Simulation summary

Task: estimate the r²SCAN result for Fe1 Ge2 Se1 Te2 [Immm] (remark: not the ground state).
Answer: V/N 23.6 Å^3/atom

Q: What does B3LYP give for Cd3 Pb1 Se1 Te3 [Pmm2] ((001) biaxial strain, ε = +1%)?
A: The calculated VBM–CBM gap is 2.08 eV.

Task: estimate the MACE-MPA-0 (machine-learned potential) result for V1 W1 Zn1 [P3m1].
Answer: minimum optical phonon frequency ω_min at the Γ point (imaginary modes negative) 96.73 cm⁻¹

Task: estimate the rev-vdW-DF2 result for 2H-tungsten ditelluride (under 2 GPa).
Answer: median ħω of optical transitions 3.283 eV

Task: estimate the AM05 result for Ag2 In2 S3 Te1 [C2].
Answer: V/N 26.4 Å^3/atom

Task: estimate the DFT-LDA result for Al5 Cu6 W1 [Cmmm] (remark: doubtful: it includes the strain energy of another functional's geometry).
Answer: E_form -0.09 eV per atom

Task: estimate the SCAN result for N1 Pt1 Ti2 V1 [P4/mmm] ((110) biaxial strain, ε = -1%).
Answer: density of states N(E) averaged over approximately E_F ± 0.2 eV 0.530 states/eV per atom

Task: estimate the r²SCAN result for Hf2 Rh1 Zn3 [P4mm] (lattice fixed to that of Hf₂RhAu₃).
Answer: average nearest-neighbour interatomic distance 2.764 angstrom and mean Zn-site bond distance (CN = 10) 2.881 angstrom